DFT results

Q: What does ωB97X-D3(BJ) give for gaseous WCl5(thf)⁻ (triplet, anion of: pentachloro(tetrahydrofuran)tungsten)?
A: The maximum Hirshfeld Nα − Nβ on one Cl atom is 0.10 and the Hirshfeld spin population on the tetrahydrofuran ligand is 0.03.